{"formula": "reaction Rh(cod)(Cp)* → Rh(cyclo[CH₂CH₂CHCHCH₂CHCHCH])(Cp)* + H* on Rh(100)", "case": "cod: 1,5-cyclooctadiene", "xc": "r²SCAN+rVV10//rev-vdW-DF2", "remark": "the same calculation in rev-vdW-DF2 missed its lab check", "barrier height from the adsorbed reactant to the transition state [eV]": 1.12, "saddle-point energy with respect to the gaseous reactant [eV]": -1.28}